Formula	Symmetry	Case	Theory	Relative energy taking the P$\bar{3}$1m atomic ordering with 67% unlike-species pairs as zero [meV/atom]
As1 Bi1 Cd2 S6	No. 162	P$\bar{3}$1m configuration, 33% heteroatomic pairs	PET-MAD-S 1.6 (machine-learned potential)	17.18